First-principles data

Within ωB97X-D3(BJ), the product complex for the gas-phase ligand-exchange reaction SnCl4 + AlH(CH3)2 → SnHCl3 + Al(CH3)2Cl (spin singlet) is found to have a d(Sn–Cl) for the bond broken by the reaction of 2.85 Å, a Mayer bond index of the Sn-Cl bond that the reaction cleaves of 0.33, a d(Al–H) for the bond broken by the reaction of 3.79 Å, a Mayer bond index of the Al-H bond that the reaction cleaves of 0.00, a Sn-H bond distance (bond that forms during the reaction) of 1.68 Å and a Mayer bond order of the Sn–H bond formed in the reaction of 0.91.